## ReSi (space group P213), r2SCAN structure
r2SCAN+SOC + Boltzmann transport with a constant mean free path results
remark: the same calculation in r2SCAN missed its lab check; the mean Hall coefficient's sign depends on the scattering that is assumed
ordinary weak-field Hall coefficient at 295 K (negative if electron-like): 0.264 ×10⁻¹⁰ m³/C

## amorphous InGaZnO_x (In/Ga/Zn molar ratio 3/1/1), O atom (bonded to 2 In and 2 Ga; 3.99 Å from the defect) at interstitial H (charge -1; as H on metal; nearest metals In at 2.0 Å, In at 2.0 Å, In at 2.8 Å, In at 2.9 Å and In at 3.0 Å)
r2SCAN results
remark: not checked against measurements; a learned potential made the glass; usually not the lowest form at this charge; includes a lasting rearrangement of the glass; without the cell's charged background, about 0.2 eV higher per unit of positive charge; with the core hole its sign may differ
initial-state O 1s binding-energy shift (relative to its element's mean in the defect-free film): -0.12 eV
initial-state O 1s binding-energy shift (relative to the same atom without the defect): -0.08 eV

## α-cristobalite SiO2(101) with 4.9 Q³ silanols/nm², C atom (in C12H15HfO; bonded to 3 C and Hf; one of 2 alike) of the adsorbed product of the step O-Hf(MeCp)2(OMe)* + H2O + H2O → O-Hf(MeCp)2(OH)* + MeOH + H2O (earlier: Hf(MeCp)2Me(OMe) binds at O-H and loses Me as CH4), adsorbate coverage of 0.61 per nm²
r2SCAN ΔSCF on r2SCAN+rVV10 geometries results
remark: not checked against measurements; the product may have lower forms
core-level C 1s binding-energy shift (relative to C bonded to 3 C and Hf in gaseous Hf(MeCp)2Me(OMe)): 0.53 eV
initial-state part of the C 1s shift (relative to C bonded to 3 C and Hf in gaseous Hf(MeCp)2Me(OMe)): 1.04 eV
final-state (screening) part of the C 1s shift (relative to C bonded to 3 C and Hf in gaseous Hf(MeCp)2Me(OMe)): -0.51 eV

## amorphous InGaZnO_x (In/Ga/Zn molar ratio 5/1/3), In atom (with a share of the trapped electrons; neighbours O at 2.11, 2.20, 2.20, 2.22 and 2.49 Å; nearest metal In at 2.84 Å; 2.12 Å from the defect) at an O vacancy (charge 0; the missing O was bonded to 3 In and 1 Ga; nearest metals In at 2.0 Å, In at 2.1 Å, In at 2.3 Å, Ga at 2.6 Å and In at 3.5 Å)
r2SCAN ΔSCF results
remark: not checked against measurements; a learned potential made the glass; it may ionize in a larger cell
core-level In 3d binding-energy shift (relative to its element's mean in the defect-free film): -0.35 eV

## amorphous InGaZnO4 of low density (5.24 g/cm³), Zn atom (neighbours O at 1.99, 2.02, 2.06, 2.07 and 2.19 Å; nearest metal Ga at 2.63 Å), defect-free, quenched sample 5
r2SCAN ΔSCF results
remark: not checked against measurements; a learned potential made the glass
core-level Zn 2p binding-energy shift (relative to its element's mean in the defect-free film): -0.04 eV

## AuAl2 (purple plague) (space group Fm-3m, no. 225), point defect Au(i)
RPBE + transition-state theory with r2SCAN vibrations results
remark: the same calculation in r2SCAN missed its lab check on diffusion in compounds
log10 of the defect's own diffusion coefficient in cm²/s at 300 °C: -11.2

## gas-phase ion-pair formation e⁻ + Ru(CO)3(tBu-dad) → Ru(CO)3⁻ + tBu-dad⁺ + e⁻, tBu-dad: 1,4-di-tert-butyl-1,4-diazabutadiene
B2GP-PLYP-D3(BJ)//ωB97X-D3(BJ) results
remark: not checked against measurements; spin-contaminated
thermochemical threshold energy at 0 K: 8.97 eV

## bare Mo(110) slab, MoO2Cl2 adsorbed on a full inhibitor layer of aniline (bound by aniline → C6H6N* + ½ H2; 2.6 per nm²), surface cell area 1.54 nm²
transition-state theory on optB88-vdW//r2SCAN+rVV10 results
remark: not checked against measurements; the adsorbed precursor is ionized, so this holds only at about one per cell; with estimated vibrations
Arrhenius activation energy of molecular desorption (400 °C): 1.01 eV
log10 of the rate constant of molecular desorption in s⁻¹ (250 °C): 6.6
log10 of the rate constant of molecular desorption in s⁻¹ (400 °C): 8.8
log10 of the rate constant of molecular desorption in s⁻¹ (550 °C): 10.2

## Si–O bond scission in Si(OSiH3)2(CH3)-OSiH3, a molecular model of low-k organosilicate glass, via acidic hydrolysis with H3O⁺ in water, 3 extra explicit H2O, [etchant] = 1 M, associative pathway
ωB97M-V/SMD//B3LYP-D4 results
remark: this method missed its lab check; probably too high, as the hydronium must stay beside the bond
electronic energy of the reactant complex relative to the separated reactants: -32.4 kJ/mol
electronic energy of the first transition state relative to the separated reactants (Si-O forms and H transfer): 30.0 kJ/mol
electronic energy of the intermediate relative to the separated reactants (adduct): 18.1 kJ/mol
electronic energy of the second transition state relative to the separated reactants (Si-O breaks): 20.9 kJ/mol
electronic energy of the product complex relative to the separated reactants: -13.1 kJ/mol

## the gas-phase dissociation BiOCl⁺ → BiCl⁺ + O
ωB97M-V//ωB97X-D3(BJ) results
remark: not checked against measurements
dissociation energy at 0 K: 1.93 eV

## reaction Ti(CH3CH(CH3)O)4* → Ti(CH3CH(CH3)O)3* + CH3CH(CH3)O* on N/Ti-terminated TiN(100)
harmonic transition-state theory on RPBE//rev-vdW-DF2 results
log10 of the forward rate constant in s⁻¹ (200 °C): 0.2
log10 of the forward rate constant in s⁻¹ (300 °C): 2.6
log10 of the forward rate constant in s⁻¹ (400 °C): 4.2
log10 of the backward rate constant in s⁻¹ (300 °C, per site at unit coverages): 0.8
log10 of the reaction probability per collision from the gas (300 °C): -18.1

## solid Zr2(NMe2)8, molecular crystal, space group C2/c, 2 formula units per primitive cell, hypothetical packing copied from the Hf analogue
rev-vdW-DF2 results
density: 1.419 g/cm³
lattice constant along the unique axis: 8.459 Å
lowest optical phonon wavenumber at Γ: 22 cm-1

## transition state of the gas-phase reaction Si(CH3)3(NHSi(CH3)3) + cyclo[OSiH2OSiH2] → Si(CH3)3(NHSiH2OSiH2OSi(CH3)3), singlet path; second reactant: a molecular model of a siloxane ring of two Si; surface modeled: silica
ωB97X-D3(BJ) results
Si-N distance (forming bond): 1.85 Å
Si-N Mayer bond order (forming bond): 0.80

## fluorinated β-Ga2O3(010), with 11.6 F per nm², reaction Ga(NMe2)2* + F* → Ga vacancy + GaF(NMe2)2(g) at a top Ga atom (originally bonded to 3 F and 2 O), 1.37 nm² cell
HSE06-D3(BJ)//r2SCAN+rVV10 results
remark: not checked against measurements; a state may be metastable; the surface is metastable, as it has a lower form
desorption energy of the etch product: 5.17 eV

## gas-phase dissociative attachment (e + SnO(OH) → OH⁻ + SnO)
PBE0-D3(BJ)//ωB97X-D3(BJ) results
remark: not checked against measurements
thermochemical threshold energy at 0 K: 0.42 eV

## amorphous Si3N4 with 4.3 NH2 and 4.3 NH per nm², HfCl4 adsorbed on a full inhibitor layer of 1,2,4-triazole (bound by triazole + NH2* → C2H2N3* + NH3; 3.4 per nm²), 1.16 nm² cell
rev-vdW-DF2//r2SCAN+rVV10 results
remark: not checked against measurements; one patch of a glass that a learned potential made; the slab has a lower form
molecular adsorption energy (negative if bound): -1.35 eV

## interstitial O in amorphous In-Ga-Zn oxide (In:Ga:Zn = 1:1:2), at a site where it rests at charge 0 as a peroxide ion, with O bonded to Ga at 2.14 Å, Zn at 2.16 Å, In at 2.22 Å, and O bonded to Ga at 1.91 Å, Zn at 2.10 Å, Zn at 2.11 Å
DD-PBE0 results
remark: a learned potential made the glass; not checked against measurements, and a related check on crystals missed; one site in one model
transition level below conduction band (0/-2): 1.30 eV
transition level above valence band (0/-2): 2.09 eV

## TaCl5 adsorption on Si0.5Ge0.5(100), each dimer OH-terminated at Si and H-terminated at Ge, in an alternating (zigzag) arrangement along the row, undissociated, 0.82 molecules/nm²
r2SCAN+rVV10 results
remark: one random arrangement of the alloy
shortest bond from adsorbate Ta to surface O: 2.19 Å
shortest hydrogen bond (O-H···Cl, from the surface's H to the acceptor): 2.35 Å
largest change in Ta-Cl bond length on adsorption: 0.085 Å

## amorphous HfO2 with 6.7 OH per nm², reaction Hf(NMe2)4 → HfC8H24N4(H)* (in which the surface's O-H bond parts, with what it took from the surface in brackets; Hf(NMe2)4 = tetrakis(dimethylamido)hafnium) at a full inhibitor layer of acetylacetone (enol) (bound by Hacac + OH* → C5H7O2* + H2O; 3.3 per nm²), less one molecule per cell,, 1.19 nm² cell
r2SCAN+rVV10 results
remark: not checked against measurements; one patch of a glass that a learned potential made
reaction energy (from the separated reactants to the adsorbed products): -0.76 eV

## pseudomorphic Hf film on Ti(0001)
RPBE results
remark: the same calculation in r2SCAN+rVV10 missed its lab check on wetting; the slab's magnetism may be an artefact
energy per atom to add monolayer 1 from the unstrained bulk metal (negative if it wets): 0.18 eV
energy per atom to add monolayer 2 from the unstrained bulk metal: 0.26 eV
energy per atom to add monolayer 3 from the unstrained bulk metal: 0.21 eV
change in surface energy from the first monolayer, against the bulk metal: 0.38 J/m²
binding energy per atom of the first monolayer against free atoms (positive if bound): 5.71 eV
energy per atom to bury the first monolayer under the substrate's top layer: 0.10 eV

## amorphous InGaZnO_x (In/Ga/Zn molar ratio 3/2/1), In atom (neighbours O at 2.11, 2.16, 2.17, 2.18 and 2.21 Å; H at 2.00 Å; nearest metal Ga at 3.06 Å; 1.97 Å from the defect) at an O vacancy holding one H (charge 0; as H on metal; the missing O was bonded to 2 In and 1 Ga; nearest metals Ga at 1.9 Å, In at 2.0 Å, In at 2.3 Å, Ga at 3.3 Å and Zn at 3.4 Å)
LAK on r2SCAN geometries results
remark: not checked against measurements; a learned potential made the glass; it may ionize in a larger cell; the isotropic part lacks core polarization; this form is never the stable one in HSE06
isotropic ¹¹⁵In hyperfine coupling: 207 MHz
principal ¹¹⁵In hyperfine value (smallest in size): 192 MHz
principal ¹¹⁵In hyperfine value (middle in size): 193 MHz
principal ¹¹⁵In hyperfine value (largest in size): 235 MHz

## tetragonal (P4mm) BaTiO3(001) sandwiched between RuO2-terminated SrRuO3(001) electrodes under short-circuit conditions, film: 17 cation layers, termination: BaO, electrodes: SrRuO3 (cubic perovskite) strained to the film, model: abrupt single-domain
r2SCAN+rVV10 results
remark: not checked against measurements; sensitive to spin
out-of-plane electric field in the film (negative if it opposes the polarization): -2.4 MV/cm

## [Al(C6H5O7)(OH)(H2O)2]⁻ in aqueous solution, octahedral, singlet, ligand bound by 1 alcohol OH and 2 carboxyl O, protonated at coordinated alcohol O; ligand, in any protonation state: citrate
ωB97M-V/SMD//B3LYP-D4 with no outer waters results
lowest Wiberg bond order from Al to the ligand's carboxyl O: 0.39
highest Wiberg bond order from Al to the ligand's carboxyl O: 0.42
Wiberg bond order from Al to the ligand's alcohol OH: 0.33
Wiberg bond order from Al to hydroxide: 0.58
lowest Wiberg bond order from Al to water: 0.31
highest Wiberg bond order from Al to water: 0.32

## the reaction CH2C(O)CHCO* + O* → CHC(O)CHCO* + OH* on Ru(10-11)
rev-vdW-DF2 results
C-H distance in the transition state (breaking bond): 1.53 Å
H-O distance in the transition state (forming bond): 1.16 Å
magnitude of the transition state's imaginary frequency (rigid slab): 1212 cm-1
net Bader charge on the adsorbate in the transition state: -2.01 e
zero-point correction to the forward barrier: -0.17 eV

## 4H-silicon carbide, point defect W(Si), energetically preferred configuration in each charge state
HSE06 results
remark: not checked against measurements
relaxation volume (charge +2, Fermi level at the valence band top): 5.4 Å³
relaxation volume (charge +2, Fermi level at the conduction band bottom): 6.1 Å³
slope of the formation energy with tensile biaxial strain in the (001) plane (charge +2, Fermi level at the valence band top): -253 meV/%
slope of the formation energy with tensile strain under uniaxial stress along [100] (charge +2, Fermi level at the valence band top): -100 meV/%

## the gas-phase reaction Ni(CO)3(CNMe) → Ni(CO)2(CNMe) + CO, CNMe: methyl isocyanide
a collision-limit estimate on ωB97M-V//PBE0-D3(BJ) results
remark: not checked against measurements; unsure, as CCSD(T) disagrees
log10 of an upper bound on the high-pressure rate constant in s⁻¹ (200 °C): 7.9
log10 of an upper bound on the high-pressure rate constant in s⁻¹ (300 °C): 9.7
log10 of an upper bound on the high-pressure rate constant in s⁻¹ (400 °C): 11.0

## Ru/β-Mo2N(001) (single adatom, clean surface)
RPBE results
remark: the same calculation in r2SCAN+rVV10 missed its lab check on metal adatoms
adsorption energy from the free atom (negative if bound): -4.504 eV

## Σ5 (310)[001] symmetric tilt grain boundary in diamond-cubic Si
PBEsol results
remark: not checked against measurements
work of separation: 2.73 J/m²

## amorphous InGaZnO_x (In/Ga/Zn molar ratio 3/1/2), O atom (bonded to 2 In and 1 Ga; 3.78 Å from the defect) at interstitial H (charge -1; as H on metal; nearest metals In at 1.8 Å, Ga at 2.2 Å, Zn at 2.3 Å, In at 3.1 Å and In at 3.3 Å)
LAK on r2SCAN geometries results
remark: such values missed their lab check; a learned potential made the glass; usually not the lowest form at this charge
quadrupole coupling C_Q of ¹⁷O: 4.31 MHz

## gallium zinc oxide (amorphous, 5 Ga per 1 Zn), O atom (of a hydroxyl; neighbours Ga at 1.92 Å (which has 4 O), Ga at 2.17 Å (4 O); H at 0.974 Å; 0.97 Å from the defect) at interstitial H (charge -1; as a hydroxyl; nearest metals Ga at 2.3 Å, Zn at 2.4 Å, Ga at 2.5 Å, Ga at 2.6 Å and Ga at 2.7 Å)
LAK ΔSCF on r2SCAN geometries results
remark: a learned potential made the glass; metals trap two of the electrons, and in HSE06 such forms are almost never as stable as charge +1; includes a lasting rearrangement of the glass; without the cell's charged background, about 0.2 eV higher per unit of positive charge
core-level O 1s binding-energy shift (relative to its element's mean in the defect-free film): 1.71 eV

## isolated neutral O–Tl diatomic system, putative electronic ground state
scalar-relativistic r2SCAN results
energy of the next electron configuration found above the lowest (0.9 Å apart): 0.70 eV
energy of the next electron configuration found above the lowest (1 Å apart): 0.19 eV
energy of the next electron configuration found above the lowest (1.1 Å apart): 0.80 eV
energy of the next electron configuration found above the lowest (1.8 Å apart): 0.99 eV

## hydroxylated monoclinic ZrO2(-111), with 4.5 bridging OH per nm², reaction O-H* + Ru(EtCp)2 → O-Ru(EtCp)* + EtCpH (Ru(EtCp)2 = bis(ethylcyclopentadienyl)ruthenium) at a full inhibitor layer of aniline (bound by aniline + OH* → C6H6N* + H2O; 2.3 per nm²), 1.33 nm² cell, gas at 10 Pa
transition-state theory on HSE06-D3(BJ)//r2SCAN+rVV10 results
remark: not checked against measurements; from a constrained structure, not a true saddle; with estimated vibrations
log10 of the net rate per site in s⁻¹, ignoring competing reactions (150 °C): -14.8
log10 of the net rate per site in s⁻¹, ignoring competing reactions (250 °C): -12.4
log10 of the net rate per site in s⁻¹, ignoring competing reactions (350 °C): -10.7